DFT results

formula	symmetry	system	theory	remark	result
MgSb2O6	P42/mnm	element: O	harmonic phonons in HSE06 (as a correction to r2SCAN's)	-	root-mean-square displacement of O along one axis at 0 K by HSE06 0.0517 Å; root-mean-square displacement of O along one axis at 298 K by HSE06 0.07 Å
YNiBC	P4/nmm	-	DFT-r2SCAN	-	net magnetic moment 0.00 μB/atom
Sc2SeS2	Immm	-	BSE on r2SCAN	-	linear dichroism of the S K edge 0.13 Mb; depth of the S K edge's first peak under the conduction band by the Bethe-Salpeter equation -1.5 eV
MgBeSi2P4	I-4	-	HSE06 with spin-orbit coupling, on the junction's k-mesh	-	computed band gap of the junction's crystal, with spin-orbit coupling 1.94 eV
Y2TiO5	Pnma	temperature: 300	Boltzmann equation in PET-MAD, on a structure that the potential relaxed and DFT didn't	-	mean lattice thermal conductivity at 300 K by the Boltzmann equation in a learned potential 5.03 W/(m K); lattice thermal conductivity in its best direction at 300 K by the Boltzmann equation in a learned potential 6.06 W/(m K); lattice thermal conductivity in its worst direction at 300 K by the Boltzmann equation in a learned potential 4.45 W/(m K); ratio of the best direction's lattice thermal conductivity to the worst's at 300 K by the Boltzmann equation in a learned potential 1.36; mean lattice thermal conductivity with one isotope of each element at 300 K by the Boltzmann equation in a learned potential 5.04 W/(m K); mean width of the phonons, as a share of their frequency, at 300 K by the Boltzmann equation in a learned potential 2.18 %
FeCo5Ga2	P4/mmm	double counting: fixed, bands: r2scan, kelvin: 600	r2SCAN+DMFT at 600 K with a fixed double counting	-	resistivity's change with a tenth of the assumed scattering rate 4 %; paramagnet's power factor at 600 K by DMFT 0.8 μW/(cm K²); paramagnet's electronic thermal conductivity at 600 K by DMFT 8.9 W/(m K)
LuPt2Si2	I4/mmm	-	r2SCAN, for the best-conducting or the mean polarisation	above a zero of ε1 at 2.92 eV that is too damped to count	energy of the lowest plasmon for the best-conducting or the mean polarisation 17.06 eV
Sc5Ru3	P63/mcm	-	DFT-PBEsol	-	shear modulus 41 GPa; Young's modulus 110 GPa
Fe3CrV4O16	P2/m	-	HSE06, on the structure from r2SCAN+U, of the electrons alone, at long wavelengths	-	refractive index 2.170; birefringence 0.060
Al2BiAs	P-4m2	-	DFT-r2SCAN	-	electronic permittivity by r2SCAN 11.16
β-VTeO4	P21/c	-	r2SCAN+DMFT at 600 K with no U on the anions	-	photon energy at which an insulator's absorption reaches 5 per μm by DMFT 4.1 eV; solar absorptance of an insulator's 200 nm film by DMFT 29 %; absorption coefficient at 633 nm by DMFT 4.8 per μm; reflectance at 633 nm by DMFT 16 %; gap of the paramagnet in DMFT's optics 1.5 eV
LiNd2S3	C2/m	-	r2SCAN, for the best-conducting or the mean polarisation	-	energy of the lowest plasmon for the best-conducting or the mean polarisation 1.57 eV